Q: What does HSE06 with spin–orbit coupling give for electrons in BaCa2V2O8 (space group R-3) (remark: The electrons are so heavy that they may hop rather than move in bands, which the calculation assumes)?
A: The maximum S²σ/τ at room temperature is 12 ×10¹⁰ W/(m K² s), the maximum S²σ/τ at 600 K is 12 ×10¹⁰ W/(m K² s) and the maximum S²σ/τ at 900 K is 11 ×10¹⁰ W/(m K² s).

Q: What does HSE06 with spin–orbit coupling give for electrons in the conduction band of trigonal Al2Mg2S5 (space group P-3m1)?
A: The maximum PF/τ at room temperature with a Seebeck coefficient of at least 100 μV/K in magnitude is 19 ×10¹⁰ W/(m K² s).

Q: What does HSE06 with spin–orbit coupling give for electrons in the conduction band of orthorhombic AgSbS (space group Pnma)?
A: The maximum S²σ/τ at room temperature is 12 ×10¹⁰ W/(m K² s), the maximum S²σ/τ at 600 K is 25 ×10¹⁰ W/(m K² s) and the maximum S²σ/τ at 900 K is 38 ×10¹⁰ W/(m K² s).

Task: estimate the r²SCAN with spin–orbit coupling result for electrons in the conduction band of cubic Ta2ZnN4 (space group Fd-3m) (remark: The undoped crystal's own electrons and holes change the coefficient by 10 μV/K or more up to 10¹⁸ per cm³ at 600 K and up to 10¹⁹ at 900 K, and the second set's often at heavier doping and lower temperature too. Those values hang on the gap, and on giving electrons and holes the same relaxation time. r2SCAN usually makes a gap too narrow. HSE06 gives these bands a gap of 1.10 eV).
Answer: maximum PF/τ at 900 K with a Seebeck coefficient of at least 100 μV/K in magnitude 19 ×10¹⁰ W/(m K² s)